ordered PtGe0.5Si0.5 in No. 31, under biaxial strain of -0.5% in the (010) plane by DFT (PBE) -> mean density of states in a window of roughly ±0.2 eV centred on E_F 0.243 states/eV per atom, strain-induced change in total energy 0.557 meV/atom, average of the two in-plane principal stresses (tension taken as positive) -1.042 GPa
TiSi4C5 in R3m by GFN1-xTB (tight binding) -> lowest zone-center optical phonon frequency (negative if imaginary) 101.7 cm^-1
WVO4 in No. 65, FM spin arrangement by DFT (PBE) -> a-axis lattice constant 6.634 Å, lattice parameter b 6.846 Å, lattice parameter c 2.856 Å, mass density 7.651 g/cm3, ⟨d_NN⟩ 1.964 Å
K5AgS3 in No. 189 by DFT (LDA) -> V/N 29.6 Å3/atom